* double perovskite Sr₂CoReO₆: r2SCAN calculated bandgap energy 0.17 eV
* BiHfTaO₆ [Pna2₁], start: r²SCAN: GW (G0W0@r2SCAN) calculated bandgap energy 5.12 eV